Computed values

r2SCAN+rVV10 predicts that the reaction N-H* + BuCHCH2 → N-(BuCHCH2·H)* (BuCHCH2 = 1-hexene) on amorphous Si3N4 with 4.3×10¹⁴ cm⁻² NH2 and 4.3×10¹⁴ cm⁻² NH (A = 1.16 nm² per cell) (remark: this method missed its lab check on barriers; its edge-sharing tetrahedra may be unusually reactive; one patch of a glass that a learned potential made; the slab has a lower form) has a barrier height measured from the adsorbed state of 2.04 eV and a transition-state energy relative to the separated reactants of 1.39 eV.